DD-r2SCAN + one-dimensional multiphonon theory with HSE06 coupling predicts that B_i in diamond cubic elemental silicon (Fd-3m, no. 227) (spin state with total moment 1 μB for defect charge 0 and 0 μB for defect charge -1) (remark: one charge is never the lowest (negative U); from an extrapolated curve; other routes probably dominate; such values missed their lab check badly, and real capture can be far faster) has a direct multiphonon capture cross-section at 300 K (hole capture at charge -1) of 6.1e-19 cm².
rev-vdW-DF2 on r2SCAN+rVV10 geometries gives one CH4 molecule in amorphous hydrogenated carbon (a-C:H) containing 36 at.% hydrogen (C96H54 model) (bottleneck site of one cell, centred 1.57 Å from the nearest atom of the original gas-free glass, encircled by 17 C ring atoms, nearest contact hydrogen to hydrogen at 1.51 Å) (remark: not checked against measurements; the glass is a bond-switching model; a lower path may be missing) a barrier to permeation (highest point of the easiest path through the glass, relative to the free gas) of 2.91 eV and a barrier to diffusion (highest point of the easiest path through the glass, relative to the lowest site) of 2.80 eV.
HSE06 on r2SCAN geometries predicts that an O atom (bonded to 2 In and 1 Ga; 2.29 Å from the defect) at interstitial H (charge +1; as a hydroxyl; nearest metals Zn at 2.2 Å, Zn at 2.4 Å, In at 2.5 Å, Ga at 2.7 Å and Ga at 2.8 Å) in amorphous InGaZnO4 (remark: such values missed their lab check; a learned potential made the glass) has a quadrupole coupling C_Q of ¹⁷O of 6.22 MHz.
RPBE//rev-vdW-DF2 gives AlF* dissociation to Al* and F* on the Mo(110) surface an activation barrier from the adsorbed reactant of 1.41 eV and an energy of the transition state relative to the gas-phase reactant of -0.88 eV.
r²SCAN gives germanium (Fd-3m, no. 227) ([110] tensile deformation with full transverse and shear relaxation) a stiffness of the softest long-wavelength acoustic wave (at 17.5% tensile strain) of 8.1 GPa.
r2SCAN+rVV10 predicts that Zn/V co-substituted AlN in the layered hexagonal phase, kept flat, with cation-site fractions of 16.7% and 8.33%, respectively (cell and ions relaxed to zero stress, single Al36Zn8V4N48 SQS cell) has a volume per cation site of 20.06 Å³ and a c/a ratio of 1.276.
harmonic transition-state theory on RPBE//rev-vdW-DF2 predicts that the reaction of adsorbed TiH(CH3)Cl2 with adsorbed H to give adsorbed Ti(CH3)Cl2 and adsorbed H2 on Al-terminated γ-TiAl(110) (remark: may include the slab's own magnetism; the saddle is only one stage's, and another may be higher; DFT didn't follow the whole path) has a log10 of the backward rate constant in s⁻¹ (300 °C, per site at unit coverages) of 4.4.
PBEsol ΔSCF on r2SCAN+rVV10 geometries gives a Cl atom (in Cl5W; bonded to W, and to Ir of the surface; one of 2 alike) of reacted WCl6 (split into Cl5W (on Ir and O) and Cl (on Ir)) on Ir(111) with a quarter monolayer of O adsorbed at fcc hollows in a (2×2) pattern (surface coverage 0.98 nm⁻²) (remark: not checked against measurements; other products may be lower) a core-level Cl 2p3/2 binding-energy shift (relative to Cl bonded to W in gaseous WCl6, after adding the adsorbate-free surface's work function) of -1.64 eV.
HISS predicts that F_i in wurtzite gallium(III) nitride (spin state with total moment 0 μB for defect charge +1 and 1 μB for defect charge 0) (remark: one charge is never the lowest (negative U); this method missed its lab check) has a transition level above valence band (+1/0) of 1.08 eV and a transition level below conduction band (+1/0) of 2.98 eV.
HSE06 gives Cu_Zr in baddeleyite (zirconium oxide) (atoms exchanged with reservoirs of the pure elements) (remark: a hybrid suits this metal reservoir poorly; not checked against measurements) a formation energy with Fermi level at valence band top (charge -2) of 14.85 eV and a formation energy with Fermi level at valence band top (charge -3) of 19.00 eV.
ωB97X-D3(BJ) gives gaseous SO2⁻ (doublet, anion of: sulfur dioxide) a Hirshfeld charge on the S atom of -0.03 e, a Hirshfeld charge on each O atom of -0.49 e, a Hirshfeld spin population on the S atom of 0.55 and a Hirshfeld spin population on each O atom of 0.22.
B2GP-PLYP-D3(BJ)//ωB97X-D3(BJ) predicts that the gas-phase dissociative electron attachment e⁻ + AlMe2(SiMe3) → AlMe2⁻ + SiMe3 (remark: not checked against measurements) has a thermochemical threshold energy at 0 K of 2.10 eV.
transition-state theory on ωB97M-V//r2SCAN+rVV10 gives the reaction O-H* + AlMe2(OiPr) → O-AlMe(OiPr)* + CH4 (AlMe2(OiPr) = isopropoxodimethylaluminium) at a full inhibitor layer of bis(dimethylamino)dimethylsilane (bound by SiMe2(NMe2)2 + H* → SiC4H12N* + C2H7N; 2.1 per nm²) on amorphous SiO2 with 4.1 OH per 100 Å² of surface (at a gas pressure of 10 Pa, in a 1.45 nm² simulation cell) (remark: not checked against measurements; one patch of a glass that a learned potential made; the slab has a lower form; with estimated vibrations) a log10 of the net rate per site in s⁻¹, ignoring competing reactions (150 °C) of -1.7, a log10 of the net rate per site in s⁻¹, ignoring competing reactions (250 °C) of -1.6 and a log10 of the net rate per site in s⁻¹, ignoring competing reactions (350 °C) of -1.7.
PBEsol predicts that the band of the O-H stretch of OH bonded to Hf (3 modes per cell) at the reacting site before the step O-H* + HfI4 → O-HfI3* + HI on hydroxylated monoclinic HfO2(-111), with 2.3 terminal OH and 2.3 bridging OH per nm² (1.3 nm² cell) (remark: not checked against measurements) has an infrared intensity (per cell, field normal to the surface) of 32 km/mol.
r2SCAN+rVV10 predicts that a stack of 3 WSe2 monolayers arranged AbA, BcB, CaC from bottom to top (site order bottom to top, uppercase = anion, E_ext = D/ε0 along +z (up), fixed ions, ΔV = V_vac(top) − V_vac(bottom), bare E_ext drop excluded) (remark: not checked against measurements) has an electrostatic potential step at 2 V/nm of 3232.1 mV.
ωB97M-V//ωB97X-D3(BJ) predicts that gaseous MoO2(OEt) (name: ethoxodioxomolybdenum) has a Mo 4d share of the extra electron's orbital in the relaxed anion of 62 %, a Mo 5s share of the extra electron's orbital in the relaxed anion of 26 %, a O 2p share of the extra electron's orbital in the relaxed anion of 10 % and a root-mean-square radius of the extra electron's orbital in the relaxed anion of 1.6 Å.